Simulation summary

1. near-interface C dangling bond backed by three Si, SiO2 on the polar faces of 4H-SiC, model 2, 0.8 Å into the 4H-SiC from interface 2, the C face, (000-1), of 4H-SiC against SiO2, total charge 0, reaction: C• + H2 → C-H + H: HSE06 (remark: one path at one site in one model; the start is hardly a minimum; this method missed its lab check) initial-state energy, EIS, with the lone neutral dangling bond and H2 in the gas phase as the energy zero 0.92 eV
2. SiO2-covered Si(110) capped with HfO2, Si dangling bond (backed by three Si, a centre of the Pb family) near the interface, 0.6 Å into the Si from interface 4, the lower (110) face of Si against SiO2, total charge 0, reaction: Si• + H2 → Si-H + H: HISS (remark: one path at one site in one model; the released atom ends up bonded, not free; the same calculation in HSE06 missed its lab check) initial-state energy, EIS, with the lone neutral dangling bond and H2 in the gas phase as the energy zero 0.03 eV, energy of the transition state with respect to the neutral dangling bond plus free H2 1.17 eV, energy of the reaction-path end point relative to the neutral dangling bond and H2 at infinite separation -0.03 eV
3. a Si dangling bond (backed by three O) near the interface of SiO2 on Si(111) (model 2), 1.2 Å into the amorphous SiO2 from interface 1, total charge 0, reaction: Si• + H2 → Si-H + H: HSE06 (remark: one path at one site in one model; this method missed its lab check) initial-state energy, EIS, with the lone neutral dangling bond and H2 in the gas phase as the energy zero 0.05 eV, energy of the transition state with respect to the neutral dangling bond plus free H2 0.49 eV, energy of the reaction-path end point relative to the neutral dangling bond and H2 at infinite separation 0.34 eV, reaction energy referenced to isolated reactants, with the products fully separated 0.31 eV